Simulation summary

According to PBE+D3(BJ), a sheet of In3GaTe2Se2 [Cm] (1 layer) (remark: doubtful) has an EA of 4.37 eV.
According to rev-vdW-DF2, a 2D sheet of S3SeW2 [Pmc2_1, no. 26] (2-layer) (remark: doubtful) has an EA of 4.54 eV.
According to GGA-PBEsol, the (100) surface of CuKMnS2 [I-4m2, no. 119] (slab thickness = 7.8 Å) has an EA of 3.29 eV.
According to HSE06 hybrid DFT, the (110) surface of F6NaRbTi [F-43m, no. 216] (slab thickness = 9.0 Å) has an EA of 3.64 eV.